DFT results

formula  space group  case  method  remark  result
CHC(C)CHCHC* dissociation to CHCHC* + CHCC* on NiSi2(111)-Si  -  -  rev-vdW-DF2  the surface itself rearranges  C···C distance in the TS, breaking bond 2.16 Å; magnitude of the imaginary vibrational wavenumber at the saddle point, slab kept rigid 361 cm-1; Bader charge on the adsorbate in the transition state (net) -3.75 e; zero-point energy correction to the forward activation energy -0.08 eV
amorphous Ga-Zn-O with Ga:Zn = 1:2  -  O atom (bonded to 3 Zn at 1.87 to 1.91 Å), no defects, quench #1  LAK on r2SCAN geometries  such values missed their lab check; a learned potential made the glass  nuclear quadrupole coupling constant C_Q of ¹⁷O 4.63 MHz
gaseous cyclohexene  -  C atom (bonded to 2 H and 2 C; C-C 1.50 to 1.53 Å; one of 2 alike), free molecule  r2SCAN+rVV10  -  shortest C–H bond length 1.09 Å; largest bond length d(C–H) 1.10 Å
amorphous oxide with a metal composition of In:Ga:Zn = 1:1:2  -  Zn atom (bonded to 4 O; 3.69 Å from the defect) at an O vacancy (charge 0; the missing O was bonded to 3 In and 1 Zn; nearest metals In at 1.8 Å, Zn at 1.8 Å, In at 2.2 Å, In at 2.9 Å and Zn at 3.7 Å)  LAK on r2SCAN geometries  such values missed their lab check; a learned potential made the glass  ⁶⁷Zn quadrupolar coupling constant C_Q -36.5 MHz
otherwise H-covered Si(110)  -  reaction Ge2H5* → GeH* + GeH4(g) (elimination from an adsorbed fragment; the group's GeH3 leaves with one of its own H atoms) at two bonded surface atoms (Si-Ge2H5 and Si-H), 1.25 nm² cell  HSE06-D3(BJ)//r2SCAN+rVV10  not checked against measurements  barrier height 1.60 eV; reverse activation energy from the adsorbed products 0.27 eV; overall barrier height, largest energy difference between any state and a later, higher one, counting desorption 1.74 eV
HCl on Ir(111) with 5.8 preadsorbed CO per nm²  -  in-plane cell area 1.03 nm²  optB88-vdW//rev-vdW-DF2  the same calculation in rev-vdW-DF2 missed its lab check on clean surfaces  adsorption energy (negative values indicate binding) -0.32 eV
the (22-41)[1-100] symmetric tilt grain boundary in hcp Zr  -  -  DFT-r2SCAN  not checked against measurements; r2SCAN puts another bulk phase lower; may depend on the cell's size; the boundary is a wide layer  separation energy per unit area with respect to the crystal's relaxed free surfaces 3.04 J m⁻²
(101) face of alpha-cristobalite SiO2 carrying 4.9 hydroxyls per square nanometre as single silanols  -  C atom (in CF2O; bonded to 2 F and O, and to O of the surface) of reacted COF2 (turned into CHF2O2 (with OH from the slab, on Si)), adsorbate coverage of 0.61 per nm²  r2SCAN+rVV10  other products may be lower  shortest C–F bond length 1.34 Å; largest bond length d(C–F) 1.36 Å; length of the C–O bond 1.36 Å; d(C–O_surf) 1.35 Å; z − z(top heavy atom of the adsorbate-free surface) 0.8 Å
ZnInGaO4  No. 160  Na substituting for In, μ_i = μ_i(pure element) for every species  r2SCAN with HSE06 band edges  not checked against measurements  formation energy with the Fermi level at midgap 3.72 eV; preferred defect charge q with the electron chemical potential at mid-gap -2 e
BaPd2As2  No. 139  r2SCAN-optimized geometry  HSE06 + Boltzmann transport with a constant mean free path  the same calculation in r2SCAN missed its lab check; a component's sign depends on the scattering that is assumed; so anisotropic that a polycrystal's value can lie far from the mean  ordinary Hall coefficient R_0 at 295 K in a weak field parallel to a (negative for electron-like carriers) 0.823 ×10⁻¹⁰ m³/C; low-field ordinary Hall coeff. (295 K, B ∥ c, n-type negative) 1.39 ×10⁻¹⁰ m³/C; orientationally averaged weak-field ordinary Hall coefficient at 295 K 1.01 ×10⁻¹⁰ m³/C
NbSi2  P6222  0.2 at.% excess Si  RPBE + dilute-defect thermodynamics  the same calculation in r2SCAN missed its lab check on diffusion in compounds; a lower path may exist  effective E_a of diffusion by the Nb vacancy mechanism at 300 °C, basal plane, sum of formation and migration energies 4.70 eV; total effective activation energy Q for diffusion perpendicular to the c axis by the Nb antisite/vacancy defect pair at 300 °C, sum of formation and migration terms 10.26 eV; total effective activation energy Q for diffusion perpendicular to the c axis by the Si antisite/vacancy defect pair at 300 °C, sum of formation and migration terms 4.14 eV; total effective activation energy for diffusion perpendicular to the c axis by vacancy pairs (divacancies) at 300 °C, formation plus migration 5.57 eV; basal-plane apparent activation energy for diffusion by the Nb interstitial mechanism at 300 °C, formation plus migration 8.70 eV
monoclinic (P21/c) HfO2 with Sr on 6.25% of the cation sites and compensating vacancies on 3.12% of the O sites, with the dopants filling adjacent cation planes in turn, normal to the polar phase's b axis  -  stress-free, Hf30Sr2O62 cell  DFT-r2SCAN  not checked against measurements  energy above the polar orthorhombic phase (Pca2_1) -36.8 meV per formula unit
wurtzite GaN  No. 186  Si substituting for N, N↑ − N↓ equivalent to 0 μB at q = +3 and 1 μB at q = +2  DFT-HSE06  it has rearranged away from the named sites; one charge is never the lowest (negative U); the same atoms are lower as another defect  (3+/2+) thermodynamic transition level above the valence band edge 1.48 eV; (3+/2+) thermodynamic transition level below the conduction band edge 1.74 eV
carbon-doped oxide (SiCOH) with two CH3 for every three Si (amorphous Si27C18O45H54 model)  -  one HCl molecule, at the migration bottleneck of one glass model, centred 1.82 Å from the nearest atom before gas insertion, tightest contact 2.24 Å from guest H to host H  r2SCAN+rVV10  the glass is a bond-switching model; a lower path may be missing  hopping distance for the barrier crossing 3.1 Å; Δr_max of the glass atoms (initial to final state of the jump) 1.3 Å; E_TS − E(shallower site) for that single hop at coarser settings 0.05 eV; activation energy for that single hop out of the deeper well (coarser computational settings) 0.24 eV
O-bound Ru(CO)3(TMM·H) complex from the reaction of Ru(TMM)(CO)3 (TMM = trimethylenemethane) with surface O-H on amorphous TiO2 having 4.1 OH per nm²  -  reaction Ru(CO)3(tmm·H)* + H2 → Ru(CO)2(tmm·H)(H2)* + CO, A = 1.46 nm² per cell  optB88-vdW//r2SCAN+rVV10  not checked against measurements; one patch of a glass that a learned potential made  reaction energy before product desorption, relative to the separated reactants 0.89 eV; ΔE, separated reactants → separated products 1.11 eV; reaction energy for desorption of the gaseous product 0.22 eV
association complex formed by SiHCl3 and Al(C2H5)3 in the gas phase before they exchange ligands to yield SiCl3CH2CH3 and AlH(C2H5)2  -  multiplicity: singlet  ωB97X-D3(BJ)  -  entropy relative to the separated reactants at 298 K and 1 bar -165.2 J/(mol K); Cl–Al distance for the extra bond between the two reactants 2.70 Å; Mayer bond order of the extra chlorine–aluminum bond connecting the two reactant fragments 0.21; Hirshfeld charge of the first reactant fragment 0.19 e
gas-phase reaction e + CF3CH2OH → CH2OH⁺ + CF3 + 2e  -  parent molecule: 2,2,2-trifluoroethanol  PBE0-D3(BJ)//ωB97X-D3(BJ)  -  thermodynamic threshold (T = 0 K) 11.53 eV
the reaction HCl* → Cl* + H* on Si-terminated tetragonal MoSi2(112) precovered with 3.2 CH per nm²  -  1.24 nm² cell  rev-vdW-DF2  not checked against measurements  ΔE_rxn (species adsorbed separately) -2.11 eV
gas-phase reaction In(OEt) → In(OH) + C2H4  -  -  ωB97M-V//PBE0-D3(BJ)  not checked against measurements  enthalpy of reaction at 298 K 50.9 kJ mol⁻¹; Gibbs energy change on reaction at 298 K and 1 bar 8 kJ mol⁻¹; Gibbs energy change on reaction at 500 K and 1 bar -24 kJ mol⁻¹; Gibbs energy change on reaction at 700 K and 1 bar -56 kJ mol⁻¹
4H-SiC  No. 186  vacancy-O pair (V_{C}–O_{C}), 4H polytype, charge -1, spin 1/2, on the hexagonal site of C and the quasi-cubic site of C, about Cs symmetry, nucleus: O with 3 Si at 1.81 to 1.85 Å, part of the defect, 2.83 Å from the atom with the most spin  DFT-HSE06  -  ¹⁷O A-tensor eigenvalue of smallest magnitude -71.3 MHz; intermediate-magnitude principal value of the ¹⁷O hyperfine tensor -71.6 MHz; oxygen-17 hyperfine interaction tensor eigenvalue farthest from zero -75.9 MHz; core-polarization contribution to the ¹⁷O isotropic hyperfine coupling constant -0.39 MHz
gaseous SnClI2⁺  -  cation of: chlorodiiodotin  ωB97M-V//ωB97X-D3(BJ)  -  lowest-energy spin multiplicity 1
WSi2  -  [1-10] step on the (110) surface, C11b structure, unreconstructed, one layer high, from the vicinal (3 3 -2) surface with terraces 11.7 Å wide, second lowest-energy edge termination in PBEsol at midway chemical potentials, whose least coordinated atom is Si with 5 neighbours, stoichiometric  r2SCAN+rVV10 on rescaled PBEsol geometries  this method missed its lab check; the unreconstructed terrace may be unstable against steps  E_step per period along the step 534 meV; step energy per unit length 117.7 meV/Å
substitutional Ti at the Ta site 0.8 Å below the Si-terminated TaSi2(10-12) surface  -  -  rev-vdW-DF2  -  height of the titanium atom over the uppermost atoms of the pristine surface -0.74 Å; Ti offset from the lattice site 0.04 Å; distance from the titanium atom to its nearest silicon neighbor 2.54 Å; Bader net atomic charge Q(Ti) 1.12 e; largest shift in a host atom's position 0.05 Å
an O vacancy in amorphous In-Ga-Zn oxide (In:Ga:Zn = 5:1:3)  -  168-atom sample no. 4  HISS + transition-state theory with r2SCAN prefactors  a learned potential made the glass; not checked against measurements; the highest saddle's energy is only estimated; corrected for the glass's own relaxation  E_a of defect diffusion in charge state +2, 100–400 °C 1.85 eV; log10 D_0 (cm²/s), q = +2, 100–400 °C -1.2
clean TiN(100)  -  inhibitor layer of (dimethylamino)trimethylsilane (bound by SiMe3(NMe2) → SiC5H14N* + ½ H2), supercell area 1.78 nm², surface density 0.6 molecules per nm²  r2SCAN+rVV10  its electronic state is in doubt; this layer may not form  electronic work function (eWF) 2.75 eV
a-HfO2 with a surface OH coverage of 6.7 per nm²  -  reaction [C6H6N]* + Ru(tmm)(CO)3 → [C6H6N]Ru(tmm)(CO)2* + CO (Ru(tmm)(CO)3 = tricarbonyl(trimethylenemethane)ruthenium) at a full inhibitor layer of aniline (bound by aniline + OH* → C6H6N* + H2O; 4.2 per nm²), A = 1.19 nm² per cell  HSE06-D3(BJ)//r2SCAN+rVV10  not checked against measurements; from a constrained structure, not a true saddle; one patch of a glass that a learned potential made  transition-state energy relative to the separated reactants 4.06 eV; activation barrier relative to the adsorbed state 4.60 eV
pair of neutral S and Mo atoms in vacuum  -  vs. E_cm, classical scattering on the repulsive part of V(r), lowest state found  scalar-relativistic r2SCAN  not checked against measurements  cross section for momentum transfer at an energy of 100 eV 3.83 Å²; cross section for momentum transfer at an energy of 300 eV 2.36 Å²; cross section for momentum transfer at an energy of 1000 eV 1.18 Å²; cross section for momentum transfer at an energy of 3000 eV 0.568 Å²
ZrSiO4  I41/amd  vacancy of Zr, charge -3, spin 1/2, about Cs symmetry, nucleus: Si with 4 O at 1.58 to 1.66 Å, 3.24 Å from the atom with the most spin  DD-PBE0 on HSE06 geometries  this charge is never the stable one; the state is in doubt  spin density integrated over the atom's Voronoi cell 0.000 electrons
an isolated pair of neutral Sc and Mo atoms  -  lowest electronic state found, relative to the separate atoms  scalar-relativistic CCSD(T)  not checked against measurements  pair potential V(r) at r = 0.9 Å 182.6 eV; pair potential V(r) at r = 1 Å 112.5 eV; pair potential V(r) at r = 1.1 Å 69.87 eV; pair potential V(r) at r = 1.2 Å 42.91 eV; pair potential V(r) at r = 1.3 Å 25.71 eV; pair potential V(r) at r = 1.4 Å 14.71 eV
TaN  No. 187  freestanding 0.43 nm (0001) film, atomic layers: 3, termination: Ta on both faces  DFT-r2SCAN  not checked against measurements; magnetic here, unlike the bulk, perhaps spuriously  formation energy per atom relative to the bulk compound at 0 K (chemical potential of excess atoms taken from tantalum metal) 1.022 eV per atom; nominal-area surface energy γ (0 K, excess atoms at the chemical potential of bulk Ta metal) 3.29 J m⁻²
silicon-doped o-HfO2 (Pbcn), dopant content 6.25% of cation sites  -  polar-phase (111) in-plane lattice, ε_∥ = +1%, this phase in its lowest-energy epitaxial orientation, single quasirandom Hf30Si2O64 supercell  HSE06 on r2SCAN+rVV10 geometries  not checked against measurements  energy relative to the polar orthorhombic Pca2_1 film -8.1 meV per formula unit
bare Cu(111)  -  bis(cyclopentadienyl)ruthenium adsorbed on a full inhibitor layer of acetic acid (bound by AcOH → C2H3O2* + ½ H2; 6.7 per nm²), 1.48 nm² cell  transition-state theory on r2SCAN+rVV10  not checked against measurements; with estimated vibrations  decadic logarithm of the molecular desorption rate constant in s⁻¹ at 150 °C 12.3